Calculations on a sheet of Zr2TiS4Se2 (Cm, #8) (2-layer-thick film) with r2SCAN-L yield an ionization energy of 5.99 eV. With r2SCAN0, we obtain for InGaAl4As6 (P3m1) a calculated largest energy gap near the Fermi level of 2.276 eV and a calculated energy gap between occupied and unoccupied states of 2.276 eV. Calculations on HfSc2Ru2Ga (I4/mmm, #139) with GGA-PBEsol yield a longitudinal wave velocity of the polycrystalline aggregate of 5.138 km/s, a polycrystalline transverse sound velocity of 2.820 km/s and a Debye temperature from elastic constants of 365.7 K. Calculations on a neutral S vacancy in Hf2TiSSe5 (P3m1) (36-atom cell, from the pure elements) with HSE06+D3(BJ) (remark: doubtful: it includes the strain energy of another functional's geometry) yield a defect formation energy of 5.07 eV. Calculations on Sc2ZrGa2(101) (P4/mbm, #127) (thickness t = 12.3 Å) with LDA (remark: doubtful: it includes the strain energy of another functional's geometry) yield a γ_surf of 1.61 J m-2. Calculations on KIBr2(11-20) (R-3m, #166) (thickness t = 7.9 Å) with r²SCAN yield an ionization energy of 5.94 eV. With PET-OMAD-S (machine-learned potential), we obtain for Y3Rh2Sn (P4/mmm) an E_form of -0.79 eV atom⁻¹. Calculations on Cd substituting for Ga (site 3 of 5) in Rh3Ga5 (P-1) (1 in 20) with r2SCAN+SOC (remark: doubtful: it includes the strain energy of another functional's geometry) yield a ΔE_sub of 1.05 eV. With rVV10, we obtain for Cu2AgSn3Sb3 (R3, #146) (remark: doubtful) a bulk modulus B of 22 GPa. Calculations on a (11-20) film of ScVB4 (roughly 8 angstroms thick) with r²SCAN yield an E_vac − EF of 4.58 eV. Calculations on Cl substituting for O in Sn2OF5 (C2/m) (1 in 4) with r²SCAN yield a unit-cell edge length a of 9.299 angstrom, a lattice constant b of 6.969 angstrom, a lattice constant c of 8.510 angstrom and a relative change in volume per atom of 7.060 %. With GGA-PBEsol, we obtain for YZnGa3(100) (I4mm, #107) (thickness t = 8.3 Å) a γ_surf of 0.91 J m-2. Calculations on Mg2FeCu7In2 (Cmm2, #35) (near pair) with GGA-PBEsol yield an electronic DOS in a window of about ±0.4 eV centered on the Fermi energy of 0.508 states/eV per atom, a spin polarisation near the Fermi level of -16.05 %, a net spin magnetic moment per cell of 4.619 μB and a highest spin moment of any atom of 2.299 μB. Calculations on substitutional Ir on the Pt site (next to 1 Al, 2 Ge, 4 Pt and 4 Sc) in Sc2Pt4AlGe (Amm2, #38) (substitution level 1/12) with SOGGA yield an electronic DOS in a window of about ±0.4 eV centered on the Fermi energy of 0.348 states/eV per atom. Calculations on FeGaGe (Fddd) with PBEsol+DMFT yield a highest long-lived on-site d-electron moment in the paramagnetic (PM) phase of 0.904 μB, a largest instantaneous d-electron local moment of 1.885 μB and a ratio of the quasiparticle effective mass to the band mass of 2.557. With HSE06, we obtain for a (10-10) film of BaCa3Pd (thickness t ≈ 14 Å (ordered-cell indices), Eu substitution at the outermost Ba sites) an electronic DOS in a window of about ±0.2 eV centered on the Fermi energy of 0.644 states/eV per atom, a spin polarisation near the Fermi level of 11.58 % and a highest spin moment of any atom of 7.200 μB. Calculations on K2NiCl5 (I4mm, #107) with GGA-PBEsol yield a magnetization M of 0.12 μB per atom. With GGA-PBEsol, we obtain for Sr4Pt2Pd (R-3m) an E_form of -0.61 eV atom⁻¹. With SevenNet-l3i5 (machine-learned potential), we obtain for Cd2OS (I-42d) a V/N of 21.1 Å³/atom. With vdW-DF-C09, we obtain for MnPdS2(10-10) (R-3m, #166) (thickness t = 5.4 Å) an E_vac − EF of 5.49 eV. With GGA-PBEsol, we obtain for Zr3GaO(100) (Cmcm, #63) (thickness t = 3.5 Å) an electronic DOS in a window of about ±0.2 eV centered on the Fermi energy of 1.107 states/eV per atom. With mBJ, we obtain for substitutional As on the Te site in Ag2In2S3Te (C2, #5) (As doping level: 20%) a net spin magnetic moment per cell of 1 μB and a highest spin moment of any atom of 0.315 μB. Calculations on substitutional Co on the Ti site in Ti2AlC MAX phase (P6_3/mmc, #194) (substitution level 1/16) with vdW-DF-cx (remark: doubtful: it includes the strain energy of another functional's geometry) yield a ΔE_sub of 2.26 eV. With r²SCAN, we obtain for Ti3Co2Au3 (P-62m, #189) an electronic DOS in a window of about ±0.2 eV centered on the Fermi energy of 0.708 states/eV per atom.